DFT results

1. ordered Cd0.8Hg0.2Te(11-20) surface in R3m, 4.6-Å-thick slab: DFT-PBEsol mean distance to the nearest neighbour 2.743 Å, distance between the film's outermost nuclei 2.851 Å, shortest distance between two atoms 2.741 Å
2. Rh3Co2Al5(100) surface in C2/m, 12.0-Å-thick slab: DFT-PBE mean distance to the nearest neighbour 2.482 Å, distance between the film's outermost nuclei 10.74 Å, shortest distance between two atoms 2.428 Å
3. Ru2FePb in Fm-3m, (110) surface, 4.4 Å film: DFT-PBEsol mean distance to the nearest neighbour 2.513 Å, distance between the film's outermost nuclei 3.473 Å, shortest distance between two atoms 2.400 Å
4. Zn3O2S(100) surface in Imm2, 5.2-Å-thick slab: DFT-PBE mean distance to the nearest neighbour 1.987 Å, distance between the film's outermost nuclei 4.148 Å, shortest distance between two atoms 1.882 Å